When In4Ga3As3Sb4 (space group Cm) is calculated with DFT (PBEsol), the cell volume per atom is 29.2 Å³/atom. When ilmenite magnesium metastannate (ordering with R$\bar{3}$ symmetry, 25% of pairs unlike) is calculated with DFT (r2SCAN), the calculated energy band gap is 3.41 eV. In experiments on MgSnO3 (phase not stated), the optical gap is 3.38 eV (film, direct allowed, spray-deposited from 1:1 Mg:Sn solution, annealed at 500 C, Tauc plot). When indium gallium aluminum oxide (In$_{2}$GaAlO$_{6}$) (space group Cm, no. 8) ((001) in-plane biaxial strain of -1%) is calculated with DFT (r2SCAN), the calculated E$_{g}$ (direct) is 2.159 eV. When ScIn3N4 (space group Pm-3m) (-1.2% uniaxial strain along [111]) is calculated with DFT (PBE) (remark: without LO-TO splitting), the highest phonon wavenumber at q = 0 (without LO–TO splitting) is 478 cm-1.